Calculated properties

CO2_ads on iridium (211) by optB88-vdW//rev-vdW-DF2 (remark: the same calculation in rev-vdW-DF2 missed its lab check) => adsorption energy (negative values indicate binding) -0.61 eV, formation energy relative to H2O(g), CH4(g) and H2(g) 1.26 eV
germanium (Ge) [Fd-3m], PKA on the Ge sublattice, 4-fold coordinated by Ge, 144 atoms in the cell, 0 K, knock-on direction ≈3° from [-1-1-1] and 69° from an outward bond vector, Ge atom 4.2 Å ahead and 2.1 Å off that line, one run with recoil energy 9.95 eV by r²SCAN molecular dynamics => distance of the primary knock-on atom (PKA) from its initial position at 5.19 fs 0.27 angstrom, distance of the primary knock-on atom (PKA) from its initial position at 9.67 fs 0.49 angstrom, distance of the primary knock-on atom (PKA) from its initial position at 11.96 fs 0.60 angstrom, distance of the primary knock-on atom (PKA) from its initial position at 19.09 fs 0.93 angstrom, distance of the primary knock-on atom (PKA) from its initial position at 26.62 fs 1.27 angstrom, distance of the primary knock-on atom (PKA) from its initial position at 40.15 fs 1.83 angstrom
wurtzite AlN [P63mc], Mg on Al's site next to O on N's site, in its lowest form at each charge by DD-r²SCAN (remark: not checked against measurements) => lowest principal value of the defect elastic dipole, q = +1, Fermi energy at the valence-band maximum (expansion positive) 4.0 eV, middle eigenvalue of the elastic dipole tensor, charge state +1, EF at the valence band maximum (positive for lattice expansion) 4.2 eV, elastic dipole tensor, max. principal value (q = +1, EF at VBM, > 0 for expansion) 7.6 eV
Co/Si-terminated CoSi2(110) with adsorbed C2H6 by detailed balance with unit sticking on r²SCAN+rVV10//rev-vdW-DF2 (remark: the same calculation in rev-vdW-DF2 missed its lab check on binding energies) => log10 of the rate constant for desorption in s⁻¹ at 200 °C 11.2, log10 of the rate constant for desorption in s⁻¹ at 300 °C 11.6, log10 of the rate constant for desorption in s⁻¹ at 400 °C 11.9
gaseous PtBr2, name: platinum dibromide by ωB97M-V//ωB97X-D3(BJ) => energy of the relaxed anion relative to the anion at the neutral geometry -0.12 eV
hydroxyl-covered monoclinic HfO2(-111) with OH densities of 2.3 nm⁻² (terminal) and 2.3 nm⁻² (bridging), reacted CO2 (turned into CHO3 (with OH from the slab, on Hf)), coverage 0.76 × 10¹⁴ cm⁻² by r²SCAN on r²SCAN+rVV10 geometries (remark: other products may be lower) => vacuum level with the adsorbate relative to that of the adsorbate-free surface -0.19 eV
Mg-Ti co-doped wurtzite AlN with 16.7% Mg and 16.7% Ti on the cation sites, (0001)-oriented film at +2% biaxial strain, single Al32Mg8Ti8N48 special quasirandom structure, monodomain by DFT (r2SCAN) (remark: the same calculation in r2SCAN+rVV10 missed its lab check) => piezoelectric strain coefficient d33,f of a clamped thin film, normal to the film plane 12.74 pm/V
gallium arsenide (GaAs) [F-43m], ordered alloy with C substituting for 1 of 8 As atoms, electrically neutral F-43m cell of Ga8As7C, tensile test along [111], fully relaxed apart from the imposed strain by DFT (r2SCAN) => E_strain at tensile strain ε = 1% 0.8 meV/atom, E_strain at tensile strain ε = 2.5% 5.0 meV/atom, E_strain at tensile strain ε = 5% 19.8 meV/atom, E_strain at tensile strain ε = 7.5% 43.2 meV/atom, E_strain at tensile strain ε = 10% 74.3 meV/atom, E_strain at tensile strain ε = 12.5% 110.8 meV/atom